With transition-state theory on optB88-vdW//r2SCAN+rVV10 (no better than guessing on published processes), we obtain for the initial uptake of tricarbonyl(2,3-dimethylbutadiene)ruthenium after the inhibitor butanal (100 Pa; a layer with a one-molecule gap in each cell wherever it stays) on bare Ru(0001) vs. methylated amorphous SiO₂ standing in for SiOCH, σ(Si-CH₃) = 2.8 nm⁻², σ(OH) = 1.4 nm⁻² (precursor at 10 Pa) (remark: r2SCAN+rVV10 missed its lab check on sticking probabilities; first steps on ideal surfaces, not a film's selectivity; one patch of a glass that a learned potential made; the slab may have a lower form; this approach missed its lab check on selectivity; uptake on Ru(0001) may be too high; uptake on SiOCH may be too low) a log10 of the ratio of the uptake rate on Ru(0001) to that on SiOCH at 150 °C of 10.5.